Computed values

| Formula | System | Functional | Remark | 0 K thermochemical limit for the reaction [eV] |
|---|---|---|---|---|
| gas-phase ion-pair formation e⁻ + InCl2(OtBu) → InCl2⁻ + OtBu⁺ (rearranged) + e⁻ | - | ωB97M-V//ωB97X-D3(BJ) | not checked against measurements | 5.56 |
| the gas-phase ion-pair formation e⁻ + OsO3 → OsO2⁺ + O⁻ + e⁻ | - | ωB97M-V//ωB97X-D3(BJ) | not checked against measurements; spin-contaminated | 14.50 |
| dissociative electron ionisation of isolated Ru(C$_{6}$H$_{6}$) (products: Ru⁺, C$_{6}$H$_{6}$, 2 e⁻) | - | CCSD(T)//ωB97X-D3(BJ) | not checked against measurements; a large triples correction; an atom's spin-orbit lowering may be too small | 9.26 |
| the gas-phase dissociative electron attachment e⁻ + Hf(OH)4 → Hf(OH)3 + OH⁻ | - | CCSD(T)//ωB97X-D3(BJ) | not checked against measurements | 3.87 |
| gas-phase electron-impact dissociative ionization e + TiCl$_{2}$(OH)$_{2}$ → TiCl$_{2}$(OH)⁺ + OH + 2e | - | PBE0-D3(BJ)//ωB97X-D3(BJ) | not checked against measurements | 12.76 |
| gas-phase dissociative electron attachment e⁻ + AlH2(OiPr) → AlH2⁻ + OiPr | - | CCSD(T)//ωB97X-D3(BJ) | not checked against measurements | 3.98 |
| gas-phase dissociative ionization e⁻ + AuMe(N2) → Au(N2) + CH3⁺ + 2 e⁻ | - | PBE0-D3(BJ)//ωB97X-D3(BJ) | not checked against measurements; a ligand is only loosely held, with no true bond | 13.19 |
| polar dissociation of an isolated Co(SiH$_{3}$)(CO)$_{2}$ molecule to Co(CO)$_{2}$⁺ and SiH$_{3}$⁻ by electron impact | - | B2GP-PLYP-D3(BJ)//ωB97X-D3(BJ) | not checked against measurements; a ground state's spin is unsure | 7.53 |
| gas-phase dissociative electron attachment e⁻ + Co(CO)2(NO)(CNMe) → Co(CO)2(NO)⁻ + CNMe | CNMe: methyl isocyanide | r2SCAN-D4//ωB97X-D3(BJ) | not checked against measurements | -0.05 |
| the gas-phase dissociative electron attachment e⁻ + SeI3 → SeI2 + I⁻ | - | B2GP-PLYP-D3(BJ)//ωB97X-D3(BJ) | not checked against measurements | -2.52 |
| gas-phase ion-pair formation e⁻ + i-C3F7 → C3F6⁺ + F⁻ + e⁻ | parent molecule: heptafluoroisopropyl radical | r2SCAN-D4//ωB97X-D3(BJ) | not checked against measurements | 9.83 |
| gas-phase electron-impact dissociative ionization e + MoO(OH)$_{2}$ → MoO(OH)⁺ + OH + 2e | - | ωB97M-V//ωB97X-D3(BJ) | not checked against measurements; a ground state's spin is unsure | 12.25 |